DFT results

Cu at the Al position in Ta4AlC3 MAX phase (25% Cu-doped) was studied in r2SCAN-L, where its DOS near EF (about ±0.4 eV) equals 0.333 states/eV per atom.
Mn at the Ir position in CaMg4Ir [No. 51] (1/4 substitution) was studied in r2SCAN meta-GGA, where its lattice constant a equals 8.710 angstrom, its cell length b equals 4.261 angstrom, its cell length c equals 7.613 angstrom, its ⟨dNN⟩ (dopant site, 9-fold coordination) equals 2.867 angstrom and its relative variation of the volume per atom equals 2.088 %.
HfRuNiSi2 [No. 119] was studied in DFT (PBEsol), where its B0 equals 203 GPa.
Within DFT (PBEsol), a (110)-oriented MgScIrNi surface [No. 216] (slab thickness = 8.8 Å) is found to have a DOS near EF (about ±0.2 eV) of 0.434 states/eV per atom.
S at the O position in Cs2MoOCl5 [No. 107] (1/4 substitution) was studied in HSE06 hybrid DFT, where its computed max. energy gap near EF equals 2.251 eV, its computed occupied-unoccupied gap equals 2.251 eV, its total spin moment per cell equals 4 μ_B and its largest local magnetic moment (spin contribution) equals 0.831 μ_B.
Within r2SCAN meta-GGA, Zr3Rh2PdAlIn2 [No. 38] is found to have a B0 of 139 GPa.
Within r2SCAN meta-GGA, a (110)-oriented HgSnBi2 surface [No. 225] (slab thickness = 8.1 Å) is found to have a mean nearest-neighbour distance of 3.173 angstrom, a geometric slab thickness excluding atomic radii of 6.312 angstrom and a minimum nearest-neighbour distance of 3.076 angstrom.
A neutral Hf-on-Mg antisite in MgHfNi4 [No. 216] (24 atoms/cell) was studied in HSE06 hybrid DFT, where its DOS near EF (about ±0.4 eV) equals 0.507 states/eV per atom.